{"compound": "SrPd4O8", "space_group": "R-3m", "method": "CHGNet 0.3.0 (machine-learned potential)", "lowest optical phonon at the zone centre (negative if imaginary) [cm⁻¹]": 62.22}
{"compound": "hexagonal CeFe2Al3", "space_group": "P6/mmm, No. 191", "method": "TM", "remark": "doubtful", "density of states within about 0.4 eV of the Fermi level [states/eV per atom]": 1.345, "largest spin moment on one atom [μB]": 1.935}
{"compound": "TiIrCuAl5", "space_group": "P3m1", "method": "r2SCAN", "volume [Å³ per atom]": 15.3}
{"compound": "hexagonal Al3Y3AgCuZn", "space_group": "P-6, No. 174", "method": "PET-OMat-S (machine-learned potential)", "lowest optical phonon at the zone centre (negative if imaginary) [cm⁻¹]": 96.59}
{"compound": "monoclinic C6H9N3S2", "space_group": "P21, No. 4", "method": "TASK", "theoretical band gap [eV]": 2.47}
{"compound": "tetragonal Sc2TiAs3", "space_group": "I4/mmm, No. 139", "method": "r2SCAN", "lattice constant a [Å]": 3.804, "lattice constant c [Å]": 16.08, "density [g/cm³]": 5.174, "mean distance to the nearest neighbour [Å]": 2.649}
{"compound": "FeCo3Ge", "space_group": "Cmcm", "system": "at 2 GPa", "method": "vdW-DF2", "net moment [μB per atom]": 1.28}
{"compound": "Na2YBiO4", "space_group": "P2/m", "method": "MACE-MPA-0 (machine-learned potential)", "remark": "without LO-TO splitting", "top optical phonon [cm⁻¹]": 461}